When the point defect Sb_Mo in hexagonal MoWO2S2 (No. 187) (under -1% of biaxial strain in the (0001) plane (on the ordered crystal's own axes), 1 in 4) is calculated with PET-MAD-S 1.6 (machine-learned potential) (remark: doubtful: it includes the strain energy of another functional's geometry), the substitution energy is 5.17 eV. We ran PBEsol on the point defect P_C (site 2 of 2) in trigonal W3Nb2C2N3 (No. 156) (1 in 8) and found that its substitution energy is 1.03 eV. When the point defect Ni_Cu in orthorhombic AlIrCu (No. 47) (1 in 8) is calculated with SevenNet-l3i5 (machine-learned potential), the substitution energy is 0.25 eV. We ran PBEsol on the point defect O_N (site 1 of 2) in monoclinic Hf5C2N3 (No. 12) (1 in 9) (remark: doubtful: it includes the strain energy of another functional's geometry) and found that its substitution energy is -1.15 eV. We ran PBEsol on N substituting for Ge in diamond-cubic Ge (Fd-3m) (1 in 32) and found that its substitution energy is 1.92 eV. We ran r2SCAN on the point defect C_N (next to 2 Hf and 4 Zr) in tetragonal ordered Hf0.5Zr0.5N (No. 123) (under +1% of biaxial strain in the (001) plane, 1 in 16) (remark: doubtful: it includes the strain energy of another functional's geometry) and found that its substitution energy is 1.21 eV. When the point defect Sn_Ga (site 2 of 4) in monoclinic Ga8Ca3 (No. 12) (1 in 24) is calculated with LDA (remark: doubtful: it includes the strain energy of another functional's geometry), the substitution energy is 0.19 eV. We ran r2SCAN on the point defect N_Ge in monoclinic GeSi5 (No. 10) (1 in 4) (remark: doubtful: it includes the strain energy of another functional's geometry) and found that its substitution energy is 1.73 eV. When the point defect Cl_S (site 2 of 3) in trigonal WNbS3Te (No. 156) (1 in 12) is calculated with MACE-MPA-0 (machine-learned potential) (remark: doubtful: it includes the strain energy of another functional's geometry), the substitution energy is -0.57 eV. When P substituting for S (site 2 of 3) in TiS3 (P21/m) (1 in 24) is calculated with r2SCAN+D3(BJ)-ATM (remark: doubtful: it includes the strain energy of another functional's geometry), the substitution energy is 2.39 eV. We ran PBEsol on the point defect In_Sn (site 1 of 3) in trigonal ordered Sn0.375Ge0.625 (No. 156) (1 in 12) and found that its substitution energy is 0.26 eV. We ran PBEsol on the point defect Al_Si in monoclinic SnZn2SiO6 (No. 14) (1 in 4) and found that its substitution energy is 1.30 eV.